| Formula | Symmetry | Case | observed | Method | Remark | Result |
|---|---|---|---|---|---|---|
| Sb2SSeI2 | - | freestanding sheet, ε_biax = +1.5% in plane | - | HSE06@PBE | - | theoretical E_g (direct) 2.340 eV |
| Ti2CrPt | Fm-3m | - | - | DFT (PBEsol) | - | ΔE_f -0.54 eV per atom |
| NiCo5Pd2 | P3m1 | - | - | WC | - | density of states within about 0.2 eV of the Fermi energy 0.937 states/eV per atom; near-E_F spin polarization -56.68 %; highest spin magnetic moment among all atomic sites 1.782 μ_B |
| Cs2LaYZn2Te6 | C2/m | +1% uniaxial strain along [001] | - | DFT (PBE) | - | CBM effective mass 0.35 m₀ |
| Ta2NbN3 | R32 | biaxially strained by -1.6% in the (10-10) plane | - | r2SCAN meta-GGA | - | volume 10.6 Å³/atom |
| Pt5Pd3Si8 | Pm | at p = 3 GPa | - | PET-OMAD-S (machine-learned potential) | - | volume 14.5 Å³/atom |
| Pt2GeSi | P2_1/m | - | - | PET-OMat-S (machine-learned potential) | - | volume 16.1 Å³/atom |
| In2AlAs2Sb | Imm2 | - | - | DFT (PBE) | - | volume 29.5 Å³/atom |
| V2WTiO8 | Pm | - | - | MACE-MPA-0 (machine-learned potential) | without LO-TO splitting | highest Γ-point phonon frequency 720 cm-1 |
| Ag2Se | Cmce | - | Ag2Se (P212121): density 8.216 g/cm³ (288 K) | r2SCAN meta-GGA | - | ρ 7.861 g/cc; nearest-neighbor distance averaged over all atoms 2.705 Å; unit-cell parameter a 4.850 Å; cell length b 7.413 Å; cell length c 6.925 Å; mean bond length between the Se site and its 8 nearest neighbours 2.796 Å |
| MgZnO2 | R-3m | uniaxial [0001] strain of -3% | - | CHGNet 0.3.0 (machine-learned potential) | - | strain-induced change in total energy 5.651 meV/atom; axial stress under uniaxial loading (tensile positive) -5.904 GPa |
| MgBi2TiO6 | R3 | under biaxial strain of +1.6% in the (0001) plane, other dimensions fixed | - | DFT-LDA | - | CBM effective mass 0.97 m₀ |
| GeSb2Te4 | - | freestanding sheet, ε_biax = +1.5% in plane | - | DFT (PBEsol) | - | theoretical bandgap energy 0.22 eV |
| ZrSnSe4 | - | freestanding sheet, ε_biax = -1.2% in plane | - | PET-OMat-S (machine-learned potential) | without LO-TO splitting | highest Γ-point phonon frequency 253 cm-1 |
| GeSiN2O | Cm | uniaxial [100] strain of -1% | - | DFT (PBE) | - | theoretical E_g (direct) 3.433 eV |
| HfZrO4 | C2/m | - | - | r2SCAN meta-GGA | doubtful: it includes the strain energy of another functional's geometry | ΔE_f -3.73 eV per atom |